First-principles data

| Formula | Symmetry | Case | Method | Remark | Result |
|---|---|---|---|---|---|
| TaC | Fm-3m | freestanding nanowire (growth direction [100], diameter 0.44 nm), 6 atoms/cell, cell formula Ta3C3 | r2SCAN meta-GGA | - | mean change in bond length after relaxation, relative to the as-cut structure -3.6 %; maximum transverse internuclear separation d_max in the wire 3.3 Å |
| bare TiN(100) | - | reaction SiH3(NiPr2) → SiH3* + NiPr2* (dissociative adsorption), 1.16 nm² cell | r2SCAN+rVV10 | its electronic state is in doubt | net charge of the reacting Ti atom from Bader analysis of the transition state 1.98 e; net charge of the reacting Si atom from Bader analysis of the transition state 2.86 e; net charge of the reacting N atom from Bader analysis of the transition state -1.16 e |
| amorphous InGaZnO_x (In/Ga/Zn molar ratio 2/1/3) | - | O atom (bonded to 1 In and 3 Zn; 3.36 Å from the defect) at an O vacancy holding one H (charge +1; as H on metal; the missing O was bonded to 1 In and 2 Zn; nearest metals Zn at 1.8 Å, In at 2.0 Å, Zn at 2.6 Å, Zn at 3.4 Å and Zn at 3.4 Å) | r2SCAN meta-GGA | such values missed their lab check; a learned potential made the glass | ¹⁷O quadrupole coupling C_Q (eQV_zz/h) 2.70 MHz; asymmetry parameter η of the electric field gradient tensor 0.30 |
| exchange reaction Ti(CH3)F3(g) + Al(CH3)3(g) → Ti(CH3)2F2(g) + Al(CH3)2F(g) | - | - | ωB97X-D3(BJ) | - | d(Ti-F) for the reacting bond of reactant 1 1.75 Å; Mayer's bond order for the reacting titanium-fluorine bond in the first-listed reactant 0.96; Hirshfeld charge of Ti in the first reactant 0.74 e; length of the reacting Al–C bond in the second reactant 1.96 Å; Mayer bond index for the Al-C bond that reacts in the second reactant 1.05; Hirshfeld charge on Al in the second reactant 0.59 e |
| ordered inverse spinel Zn2SnO4 | P4122 | La substituting for Sn | DD-RSH-CAM | - | d_min(La–O), q = +1 2.31 Å; off-center distance of the La dopant, charge state +1 0.16 Å; d_min(La–O), q = 0 2.23 Å; off-center distance of the La dopant, charge state 0 0.21 Å; d_min(La–O), q = -1 2.25 Å; off-center distance of the La dopant, charge state -1 0.24 Å |
| amorphous HfO2 with 6.7 F per nm² | - | C atom (bonded to H and 2 C) of intact adsorbed acetylacetone (enol), coverage 0.84 per nm² | PBEsol ΔSCF on r2SCAN+rVV10 geometries | not checked against measurements; one small patch, and a learned potential made the glass; the surface is metastable, as it has a lower form | chemical shift ΔE_b of the C 1s photoelectron line, taking C attached to H and 2 other C in gaseous acetylacetone as zero 0.74 eV |
| α-cristobalite SiO2(101) with 4.9 single silanols per nm² | - | reaction O-H* + GaCl3 → O-GaCl2* + HCl (first ligand exchange), 1.63 nm² cell | transition-state theory on HSE06-D3(BJ)//r2SCAN+rVV10 with a CCSD(T) cluster correction | r2SCAN+rVV10 missed its lab check on barriers | log10 of the reaction rate per free site (s⁻¹) from the gas phase at 1 Torr and 300 °C 4.4; log10 of the reaction rate per free site (s⁻¹) from the gas phase at 1 Torr and 400 °C 3.8; log_10 k(100 °C) for barrier crossing by the adsorbed reactant (k in s⁻¹) 1.5; log_10 k(200 °C) for barrier crossing by the adsorbed reactant (k in s⁻¹) 3.7; log_10 k(300 °C) for barrier crossing by the adsorbed reactant (k in s⁻¹) 5.2; log_10 k(400 °C) for barrier crossing by the adsorbed reactant (k in s⁻¹) 6.3 |
| YCl3 + SiCl3 → YCl2 + SiCl4 (abstraction, gas phase) | - | - | PBE0-D3(BJ)//ωB97X-D3(BJ) | the same calculation in ωB97M-V missed its lab check on transition metals' reaction enthalpies | reaction enthalpy ΔH_r (298 K) 59.2 kJ/mol |
| InGaZnO4 | P2/m | Sn on Ga's site next to a vacancy of Zn, with its cations ordered, net spin 1 μB at charge 0 and 0 μB at charge -1 | r2SCAN meta-GGA | one charge is never the lowest (negative U); such barriers missed their lab check, and real ones can be far lower | height of the crossing point above the initial-state minimum in the configuration coordinate diagram, electron capture at q = 0 0.64 eV |
| pristine InAs(110) surface | - | reaction SiH3(NiPr2) → SiH3* + NiPr2* (dissociative adsorption), A = 1.57 nm² per surface cell | r2SCAN+rVV10 | - | Si-As bond length of the newly formed bond in the product 2.34 Å; N-In bond length of the newly formed bond in the product 2.08 Å |
| amorphous In-Ga oxide (In:Ga = 1:5) | - | O atom (bonded to 1 In and 2 Ga at 1.86 to 2.12 Å), defect-free, quenched sample 7 | LAK on r2SCAN geometries | such values missed their lab check; a learned potential made the glass | ¹⁷O quadrupole coupling C_Q (eQV_zz/h) 4.30 MHz |
| adsorbed RuH2(PF3)4 on Ru(0001) with preadsorbed PF3 at 1.9 per nm² | - | in-plane cell area 1.59 nm² | rev-vdW-DF2 | this method missed its lab check on clean surfaces; an adsorbed state may be short-lived; it may split as it lands | E_ads (negative if bound) -0.88 eV |
| NH2NH adsorbate on Ir(111) with a preadsorbed Me-amd density of 2.5 nm⁻² | - | 1.61 nm² cell, Me-amd: N,N'-dimethylacetamidinate | r2SCAN+rVV10//rev-vdW-DF2 | the same calculation in rev-vdW-DF2 missed its lab check on clean surfaces; the clean surface's cell may differ in width | change in adsorption energy relative to the clean surface (positive = weaker binding) 0.60 eV |
| RuSi | Pm-3m | W diffusion via vacancies, Si sublattice, paired with V_Si, rich limits at the elemental references or the onset of spontaneous vacancy formation, other compounds not considered | r2SCAN meta-GGA | this method missed its lab check; may not be converged with the cell's size; an upper bound; diffusion in real samples may be far faster | E_a for diffusion, equilibrium c_v, Ru-rich 3.42 eV; E_a for diffusion, equilibrium c_v, Si-rich 3.69 eV |
| amorphous Ga-Zn mixed oxide with a molar Ga-to-Zn ratio of 1:5 | - | Zn atom (with a share of the trapped electrons; neighbours O at 1.99, 2.00 and 2.17 Å; nearest metal Ga at 2.44 Å; 1.78 Å from the defect) at an O vacancy holding one H (charge -1; as H on metal; the missing O was bonded to 1 Ga and 3 Zn; nearest metals Ga at 1.6 Å, Zn at 1.8 Å, Zn at 2.1 Å, Zn at 2.7 Å and Ga at 3.2 Å) | r2SCAN ΔSCF | not checked against measurements; a learned potential made the glass; metals trap two of the electrons, and in HSE06 such forms are almost never as stable as charge +1; without the cell's charged background, about 0.2 eV higher per unit of positive charge | ΔBE(Zn 2p) relative to the Zn mean in the defect-free film 0.04 eV |
| bare 4H-SiC(11-20) | - | C atom (bonded to H and 2 C; one of 2 alike) of intact adsorbed aniline, coverage 0.93 per nm² | PBEsol ΔSCF on r2SCAN+rVV10 geometries | not checked against measurements | C 1s core-level shift (CLS) vs. C bonded to H and 2 C in gas-phase aniline, averaged over 2 such atoms -0.25 eV |
| the reaction Al(N(CH3)2)3* → Al(N(CH3)2)2* + N(CH3)2* on Al-terminated NiAl(100) | - | - | rev-vdW-DF2 | this method puts whole depositions too far uphill | reaction energy at infinite separation of the adsorbed species -0.37 eV |
| single Ag adatom on bare rutile TiO2(110) | - | - | r2SCAN+rVV10 | may depend on the cell and k-mesh; depends on the slab's thickness | adatom–O bond length (shortest) at the most stable site 2.27 Å; height above the topmost atom of the clean surface at the most stable adsorption site 1.34 Å; Bader charge at the most stable site 0.73 e; absolute value of the Hirshfeld-projected spin moment on the adatom, most stable site 0.00 μB |
| near-interface V_Ga-2H complex at Al2O3 on GaN(0001) | - | depth 3.4 Å in the GaN, Ga-polar (0001) face against Al2O3, interface 1 | HISS | one site in one model; includes a wider rearrangement of the stack; an unsure charge correction; the same calculation in HSE06 missed its lab check | ε(+5/+3) − E_VBM, GaN 0.67 eV |
| pristine (0001) facet of β-phase Si3N4 | - | C atom (in C2H5; bonded to 3 H and C) of reacted C2H6 (split into C2H5 (on Si) and H (on N)), areal coverage of 0.67 per square nanometer | PBEsol ΔSCF on r2SCAN+rVV10 geometries | not checked against measurements; the surface is metastable, as it has a lower form; other products may be lower | ΔBE(C 1s) vs. C bonded to 3 H and C in C2H6(g) -0.81 eV |
| Hf0.5Zr0.5O2:Zn (Pca2₁, 3.12% cation-site substitution, 1.56% of O sites vacant for charge balance) | - | (111)-oriented film at +2% biaxial strain, single Zr16Hf15ZnO63 special quasirandom structure, lowest unconstrained polarization-switching path found for 32 formula units | GGA-PBEsol | not checked against measurements | ferroelectric switching barrier 20.3 meV per formula unit |
| initially bare Mo(110), then modified (added H: 14.3 per nm²) | - | recoil ejection of H from the surface, kick along the outward normal to the H atom, which has 3 H-Mo bonds to the surface and is outermost, 0.84 nm² cell at 0 K | r2SCAN meta-GGA | - | average H-Mo bond length to the surface before the kick 1.98 Å; net Bader charge of the kicked hydrogen atom prior to recoil -0.41 e; average QTAIM charge of the Mo atoms directly bonded to it before the impulse 0.36 e |
| Si0.5Ge0.5(100)-p(2×2) (clean, buckled dimers) | - | one impact of a neutral 50 eV Ar atom, θ = 75°, impact parameters 1.37 Å to Ge at 1.4 Å below the top and 1.78 Å to Si at 0.9 Å below the top, T = 0 K, depth z positive into the slab from the highest host atom, z < 0 above it | r2SCAN molecular dynamics | one trajectory, not a mean | ΔE_pot at 25.9 fs -0.02 eV; ΔE_pot at 30.1 fs -0.04 eV; ΔE_pot at 72 fs 0.34 eV; ΔE_pot at 99.5 fs 5.45 eV; ΔE_pot at 111 fs 2.02 eV; ΔE_pot at 158.6 fs 3.36 eV |
| (001)-oriented monoclinic HfO2 between (001)-oriented Ti3AlC electrodes | - | Al atom (bonded to 8 Ti at 2.63 to 2.84 Å and 1 Nb at 2.65 Å; bonded to the added Nb; 0.3 Å into the electrode from the electrode's outer plane) at Nb on Hf's site (2.2 Å into the monoclinic HfO2(001) from the electrode's outer plane) in a stack | PBEsol ΔSCF on r2SCAN geometries | atoms' shifts narrowly missed their lab check; one small model of the interface; the stack's own moments are left out; the frozen core made Al's shifts 12% off in test molecules | E_B(Al 2p) − mean E_B(Al 2p, defect-free electrode interior) -0.72 eV; initial-state (IS) core-level shift ΔE_IS of Al 2p, with the mean binding energy inside the electrode of the defect-free system taken as zero -0.68 eV; Al 2p final-state shift vs. the mean peak position in the electrode interior in the absence of the defect -0.04 eV |